With GFN1-xTB (tight binding), we obtain for Al2GaP2As in P3m1, no. 156 (+1% strain applied along the [11-20] axis) a total energy per atom referenced to zero strain of 0.612 meV/atom and a σ_uniaxial (tensile > 0) of 0.875 GPa.

With MACE-MPA-0 (machine-learned potential), we obtain for KNa2BiBr6 in R3 (+0.8% biaxial strain in the (0001) plane) (remark: without LO-TO splitting) a highest optical phonon frequency at Γ of 156 cm-1.

With r2SCAN, we obtain for V4WC5 in P-6m2, no. 187 a V/N of 9.5 Å³ per atom.

Calculations on ZnPb3Se4 in P4/mmm, no. 123 with HSE06 yield a calculated lowest direct bandgap of 0.587 eV and a directionally averaged hole effective mass (harmonic mean) of 0.126 m0.

Calculations on SnInCu in P2/m, no. 10 with optB86b-vdW yield a DOS within ~0.2 eV of EF of 0.322 states/eV per atom.

With PBEsol+SOC, we obtain for Co5MnSb in P4/mmm, no. 123 (remark: doubtful: the cells may be in different spin or electronic states, so their differences needn't come from the stated change) a net magnetic moment μ of 0.02 μ_B/atom.

With PBEsol, we obtain for In4AuPd in P4/mmm, no. 123 a room-temperature resistivity of 6.8 μΩ cm.

With r2SCAN, we obtain for thortveitite (scandium disilicate) (-0.5% strain applied along the [001] axis) a longest Si–neighbour distance in the first coordination sphere of 1.632 Å and a strain averaged over the two transverse directions of 0.168 %.

With r2SCAN, we obtain for ZnAl4As4S in R3m (+1.6% biaxial strain in the (0001) plane) (remark: without LO-TO splitting) a highest optical phonon frequency at Γ of 448 cm-1.

With PBEsol, we obtain for ordered Hf0.5Zr0.5RhSb in R3m, no. 160 (remark: without LO-TO splitting) a highest optical phonon frequency at Γ of 218 cm-1.

Calculations on CsPSSe2 in Immm, no. 71 (+1.6% strain applied along the [100] axis) with PBEsol yield a V/N of 32.2 Å³ per atom.

With r2SCAN, we obtain for BaSr2Cd in I4/mmm a mass per unit volume of 3.763 g/cm3, a nearest-neighbor distance averaged over all atoms of 3.720 Å, an a-axis lattice constant of 5.937 Å, a lattice parameter c of 21.29 Å and a mean bond length between the Cd site and its 8 nearest neighbours of 3.569 Å.

With r2SCAN, we obtain for AuPtScMg in F-43m, no. 216 (cell parameters taken from MgScPtCu) a DOS within ~0.2 eV of EF of 0.417 states/eV per atom and a mean Fermi speed of 8.980 10⁵ m/s.

Calculations on In3GaSe2S2 in Cm with rVV10 yield a V/N of 25.7 Å³ per atom.

With HSE12s, we obtain for In3AuPd2 in P-3m1, no. 164 a lowest optical phonon frequency at Γ (imaginary shown as negative) of 49.48 cm-1.

Measurements on unstrained SiC (4H, P63mc) find a band gap of 3.27 eV (298 K). With HSE06, we obtain for SiC (silicon carbide) in Imm2, no. 44 (under biaxial strain of -1.6% in the (100) plane) a calculated energy band gap of 1.50 eV.